Al₅P₂AsSb₂ (R3m)
functional: r2SCANh
theoretical band gap: 1.23 eV